We ran r2SCAN+rVV10 on hexagonal wurtzite GaN (cell relaxed to zero stress) and found that its mean Z*$_⊥$(Ga), perpendicular to c is 2.63 e, its mean Born effective charge of gallium parallel to the c axis is 2.77 e, its mean Z*$_⊥$(N), perpendicular to c is -2.63 e and its mean Born effective charge of nitrogen parallel to the c axis is -2.77 e. When gaseous SnCpCl3 (name: trichloro(cyclopentadienyl)tin) is calculated with ωB97X-D3(BJ), the θ$_{max}$(Cl–Sn–Cp) is 122 degrees. When one H2 molecule in hydrogenated amorphous silicon carbide (a-SiC:H, 42 at.% H, Si$_{40}$C$_{44}$H$_{60}$ cell) (passing through one cell's bottleneck ring (12 Si, 12 C), centered 1.54 Å from the nearest glass atom before insertion, nearest contact H···H = 1.50 Å) is calculated with rev-vdW-DF2 on r2SCAN+rVV10 geometries (remark: not checked against measurements; the glass is a bond-switching model), the permeation barrier (highest point on the lowest-barrier path through the glass, relative to the free gas) is 0.89 eV and the activation energy for diffusion, from the most stable site to the top of the easiest path through the glass is 0.90 eV. We ran r2SCAN+rVV10//rev-vdW-DF2 on the (102) surface of Ni$_2$Si (dinickel silicide) in Pnma (outer planes as cut: Ni2/Ni/Ni/Si at depths of 0.0/0.5/0.9/1.1 Å, axes: 5.0 × 3.7 × 7.0 Å) (remark: not checked against measurements) and found that its surface formation energy is 2.48 J/m^2. When N on O's site in amorphous In-Ga-Zn oxide (In:Ga:Zn = 2:3:1) (at an O site originally bonded to Ga at 1.87 Å, Ga at 2.04 Å, In at 2.26 Å, In at 2.41 Å) is calculated with DFT-r2SCAN (remark: a learned potential made the glass; not checked against measurements, and a related check on crystals missed; the RPA puts such levels lower in energy; one site in one model; may include the glass's own relaxation), the trap depth E$_c$ − E$_t$ (1+/1-) is 1.06 eV. When the reactant complex of the gas-phase reaction Al(CH3CH(CH3)O)(CH3)2 + Si(NH2)(OSiH3)3 → Al(NHSi(OSiH3)3)(CH3CH(CH3)O)(CH3) + CH4 (singlet; second reactant: a molecular model of an amino group on oxide; surface modeled: silicon oxynitride) is calculated with ωB97X-D3(BJ), the r_H–C (bond formed during the reaction) is 2.97 Å and the H–C Mayer BO (bond made in the reaction) is 0.00. We ran HISS on the B$_{Si}$–In$_{Si}$ complex in c-elemental silicon (spin magnetic moments of 0 and 1 μB in charge states 0 and -1, respectively) (remark: the spin is unsure) and found that its configuration-coordinate difference ΔQ between the q = 0 and q = -1 equilibrium geometries is 3.23 amu^½ Å and its largest shift in atomic position between the relaxed 0 and -1 charge states is 0.28 Å. When the band of the Si-O stretch of OH bonded to Si (mixed with the motion of the slab's own bonds; 2 modes per cell) at the reacting site after the step O-H* + HfBr4 → O-HfBr3* + HBr on hydroxylated α-cristobalite SiO$_2$(101) (single silanols, 4.9 OH/nm²) (in-plane cell area of 1.6 nm²) is calculated with DFT-PBEsol (remark: such values missed their lab check in r2SCAN+rVV10; the product may have lower forms), the harmonic band position averaged over modes with intensities as weights is 932 cm^-1. When the gas-phase dissociative ionization e⁻ + TaF5(SMe2) → TaF4(SMe2) + F⁺ + 2 e⁻ is calculated with r2SCAN-D4//ωB97X-D3(BJ) (remark: not checked against measurements), the thermochemical threshold at 0 K is 23.85 eV. We ran harmonic transition-state theory on RPBE//rev-vdW-DF2 on the reaction Ta(NH3)Cp(CO)2* → Ta(NH3)Cp(CO)* + CO* on N-terminated ε-TaN(10-11) (remark: a bond is so stretched that an adsorbate may be little more than its pieces; a pose with a barely broken bond is lower; the barrier may be far too high, as the path may not begin at the reactant's lowest pose; an earlier saddle may be higher) and found that its log10 k$_{fwd}$ (s⁻¹) at 200 °C is 9.4, its log10 k$_{fwd}$ (s⁻¹) at 300 °C is 10.0 and its log10 k$_{fwd}$ (s⁻¹) at 400 °C is 10.4. When B substituting for Si at the (211) twin boundary in C11b MoSi2 (substituting for Si 3.4 Å from the boundary plane, one solute atom per 0.85 nm²) is calculated with DFT-r2SCAN (remark: not checked against measurements), the solute segregation energy, referenced to a substitutional site in bulk MoSi$_2$ (negative values favour segregation) is -0.24 eV. When the gas-phase dissociative ionization e⁻ + SF5Cl → SF4Cl⁺ + F + 2 e⁻ is calculated with B2GP-PLYP-D3(BJ)//ωB97X-D3(BJ) (remark: not checked against measurements), the thermochemical threshold at 0 K is 13.17 eV. When an O atom (bonded to 3 In and 1 Ga; 2.74 Å from the defect) at an O vacancy holding one H (charge -1; as H on metal; the missing O was bonded to 3 In and 1 Ga; nearest metals In at 2.0 Å, Ga at 2.1 Å, In at 2.5 Å, In at 3.3 Å and In at 3.6 Å) in amorphous oxide of In and Ga in the atomic ratio 3:1 is calculated with DFT-r2SCAN (remark: not checked against measurements; a learned potential made the glass; it may ionize in a larger cell; metals trap two of the electrons, and in HSE06 such forms are almost never as stable as charge +1; includes a lasting rearrangement of the glass; without the cell's charged background, about 0.2 eV higher per unit of positive charge; with the core hole its sign may differ), the initial-state O 1s core-level binding energy shift relative to the O average in the defect-free film is 0.34 eV and the defect-induced initial-state shift in the O 1s binding energy of the same atom is -0.49 eV. We ran ωB97M(2)//PBE0-D3(BJ) on the gas-phase reaction SnH3(NEtMe) → SnH4 + MeN=CHMe (remark: not checked against measurements) and found that its ΔH(298 K) of reaction is 60.7 kJ/mol. When WO2F2 adsorbed on W(110) is calculated with optB88-vdW//rev-vdW-DF2 (remark: the same calculation in rev-vdW-DF2 missed its lab check), the adsorption energy, with more negative values meaning stronger binding is -3.70 eV and the formation energy relative to W(s), HF(g), H$_2$O(g) and H$_2$(g) is -4.85 eV. We ran HSE06 + transition-state theory with r2SCAN prefactors on H_i defect in amorphous In-Ga-Zn oxide, cation ratio In:Ga:Zn = 4:2:3 (independent structural model 1 with 168 atoms) (remark: a learned potential made the glass; the activation energy is too high, to judge by measurements; the highest saddle's energy is only estimated) and found that its E$_a$(D) of the defect (q = +1, 100–400 °C) is 1.57 eV and its log10 D$_0$ (cm²/s), q = +1, 100–400 °C is -0.1. We ran CCSD(T)//PBE0-D3(BJ) on the gas-phase reaction [TaMe5]2 → 2 TaMe5 (remark: not checked against measurements; the dimer is a loose pair) and found that its heat of dissociation at 298 K is 14.2 kJ/mol. When dissociation of adsorbed HI into H* and I* on Mo(110) at an I precoverage of 6.2 nm⁻² (in-plane cell area 1.12 nm²) is calculated with optB88-vdW//rev-vdW-DF2 (remark: the same calculation in rev-vdW-DF2 missed its lab check on clean surfaces' barriers), the activation barrier relative to the adsorbed reactant is 0.11 eV and the E$_a$,rev (from separately adsorbed products) is 2.22 eV. When a surface Ru atom (bonded to 9 Ru, and to 2 C of the adsorbate; 1.0 Å below the adsorbate-free surface's top heavy atom) beside intact adsorbed hexafluorobutadiene on (0001) face of ruthenium with 25% of its hcp hollows filled by oxygen in a 2×2 superstructure (surface coverage 0.99 nm⁻²) is calculated with RPBE ΔSCF on r2SCAN+rVV10 geometries (remark: its lab check passed, but had no case like this; at best metastable, as a reacted form is lower; a bond of the surface opens), the Ru 3d5/2 binding energy (referenced to the Fermi level, calibrated to one measured line) is 279.82 eV and the Ru 3d5/2 binding energy shift relative to the substrate peak is -0.17 eV. When SiMe3(NHSiMe3) adsorbed on bare α-MoO3(010) (intact molecule, surface coverage 0.77 nm^-2) is calculated with r2SCAN+rVV10 (remark: the gap nearly closes, so it's sensitive to the cell and method), the surface deformation energy is 0.01 eV, the distortion energy of the adsorbate, E$_{dist}$,ads is 0.01 eV, the adsorbate-surface interaction energy E$_{int}$ at the adsorbed geometry is -0.55 eV and the ΔE$_c$,nl on adsorption (nonlocal dispersion term) is -0.43 eV. We ran r2SCAN+rVV10 on wurtzite Al0.75Sc0.25N with O on 6.25% of the anion sites and compensating vacancies on 2.08% of the cation sites ((0001) film at -2% biaxial strain, one quasi-random Al35Sc12N45O3 cell, single domain) and found that its clamped-ion piezoelectric coefficient e33 is -0.60 C/m², its ion-relaxation contribution to e33 is 2.16 C/m² and its clamped-ion elastic constant C33 is 419 GPa. When the reaction O-H* + Ru(tmm)(CO)3 → O-Ru(CO)3(tmm·H)* (Ru(tmm)(CO)3 = tricarbonyl(trimethylenemethane)ruthenium) at a full inhibitor layer of 3-hexyne (bound by hexyne + H* → C6H11*; 3.0 per nm²) on hydroxylated monoclinic ZrO2(-111), with 4.5 bridging OH per nm² (1.33 nm² cell) is calculated with r2SCAN+rVV10 (remark: not checked against measurements; a higher saddle may lie on the way), the energy of the transition state with respect to the separated reactants is 3.02 eV, the E$_a$ from the adsorbed state is 3.49 eV and the shift of the transition-state energy by the inhibitor, inhibited less uninhibited surface, each at its best site is 2.80 eV. When the solution-phase reaction NH$_3$ + SiH$_2$(SiH$_3$)$_2$ → SiH$_2$(NH$_2$)(SiH$_3$) + SiH$_4$ (solvent: water) (pure water as a continuum only, non-dissociated solutes at 1 mol/L) is calculated with DLPNO-CCSD(T)/CBS//B3LYP-D4 plus ωB97M-V/SMD solvation (remark: checked against only a few measurements), the Gibbs free energy change for the reaction at 25 °C is -27.5 kJ/mol. We ran DFT-r2SCAN on an O atom (bonded to 1 In, 2 Ga and 1 Zn; 3.75 Å from the defect) at an O vacancy holding two H (charge 0; as two H on metals; the missing O was bonded to 2 In and 2 Ga; nearest metals Ga at 1.8 Å, In at 2.1 Å, Ga at 2.4 Å, In at 2.5 Å and In at 3.6 Å) in a-InGaZnO$_4$ (cooling rate 270 K/ps) (remark: not checked against measurements; a learned potential made the glass; with the core hole its sign may differ) and found that its initial-state O 1s core-level binding energy shift relative to the O average in the defect-free film is 0.38 eV and its defect-induced initial-state shift in the O 1s binding energy of the same atom is -0.32 eV. When the reaction Zn(C2H5)(acac)* → Zn(acac)* + C2H5* on Cu(111) (acac: acetylacetonate) is calculated with RPBE//rev-vdW-DF2 (remark: the top lies below the separated reactants or products), the transition-state energy referenced to the vapour-phase reactant is 0.53 eV. When the gas-phase reaction Si(CH3)3(OCH3) + SiF(OSiH3)3 → SiF(CH3)3 + Si(OCH3)(OSiH3)3 (second reactant: a molecular model of a fluoride; surface modeled: silica) is calculated with transition-state theory with Eckart tunneling on r2SCAN-D4//ωB97X-D3(BJ) (remark: not checked against measurements), the log10(k$_∞$/cm³ molecule⁻¹ s⁻¹) at 100 °C is -30.6, the log10(k$_∞$/cm³ molecule⁻¹ s⁻¹) at 200 °C is -27.7, the log10(k$_∞$/cm³ molecule⁻¹ s⁻¹) at 300 °C is -25.8 and the log10(k$_∞$/cm³ molecule⁻¹ s⁻¹) at 400 °C is -24.5. When the gas-phase reaction MoCl3(NH2)2 → MoCl3(NH2) + NH2 is calculated with a collision-limit estimate on r2SCAN-D4//PBE0-D3(BJ) (remark: not checked against measurements), the maximum possible log10 k∞ at 200 °C, k∞ in s⁻¹ is -7.4, the maximum possible log10 k∞ at 300 °C, k∞ in s⁻¹ is -2.8 and the maximum possible log10 k∞ at 400 °C, k∞ in s⁻¹ is 0.5. When diffusion of the Ni self-interstitial along the (110) twin boundary in MnP-type NiSi is calculated with RPBE (remark: not checked against measurements; a path might leave an antisite behind), the migration energy along [1-10] is 1.18 eV, the lowest activation energy for migration along the boundary minus that in the bulk is -0.76 eV and the migration barrier in the easiest direction minus the bulk's, plus the segregation energy is -0.85 eV. We ran HSE06 ΔSCF on r2SCAN+rVV10 geometries on a surface Al atom (bonded to 3 O, and to O of the adsorbate; 0.3 Å above the adsorbate-free surface's top heavy atom) beside intact adsorbed CO2 on bare (0001) surface of α-Al$_2$O$_3$ (surface coverage 0.73 nm⁻²) (remark: its calibration, in a metal, may not carry over) and found that its BE(Al 2p3/2) relative to E$_{vac}$ of the surface prior to adsorption (single-line experimental calibration) is 79.06 eV. When an In atom (bonded to 5 O; 3.27 Å from the defect) at interstitial H (charge -1; as H on metal; nearest metals In at 1.9 Å, Zn at 1.9 Å, Zn at 3.0 Å, In at 3.1 Å and In at 3.3 Å) in a-In–Ga–Zn–O with cation ratio In:Ga:Zn = 5:1:6 is calculated with DFT-r2SCAN (remark: such values missed their lab check, which had only other elements; a learned potential made the glass; usually not the lowest form at this charge), the QCC C_Q for In-115 is -96 MHz and the electric-field-gradient (EFG) asymmetry η is 0.75. We ran rev-vdW-DF2 on atomic O on the Al-terminated θ-CuAl2(001) surface (the most weakly bound atom of an adsorbed layer of 5.5 O atoms/nm² (4 per cell), with the others left on the surface, most stable site) and found that its magnitude of the largest host-atom displacement from all O in the simulation cell is 0.63 Å and its total host strain energy E$_{strain}$ from all O atoms in the cell is 0.72 eV. When a free-standing 0.64 nm thick (001) film of RhSi in Pnma (8 atomic layers, both faces Si-terminated and cut 0.93 Å above the next Rh layer, 300 K, current along [100]) is calculated with DFT-r2SCAN (remark: not checked against measurements), the G$_{ball}$/W (ΔE$_F$ = -0.2 eV) is 2.26 G₀/nm, the G$_{ball}$/W (ΔE$_F$ = -0.1 eV) is 2.94 G₀/nm, the G$_{ball}$/W (ΔE$_F$ = +0.1 eV) is 1.98 G₀/nm and the G$_{ball}$/W (ΔE$_F$ = +0.2 eV) is 1.75 G₀/nm.